wurtzite ZnO in P63mc, Ga on Zn's site next to a vacancy of O, net spin 0 μB at charge +3 and 1 μB at charge +2, in a metastable form at charge +3 by DD-r2SCAN (remark: one charge is never the lowest (negative U); the pair isn't bound at some charges; from an extrapolated curve; such barriers missed their lab check, and real ones can be far lower) → classical capture barrier from the configuration-coordinate curves (electron capture at charge +3) 0.08 eV, Marcus capture barrier (electron capture at charge +3) 0.04 eV, Marcus capture barrier (hole capture at charge +2) 0.02 eV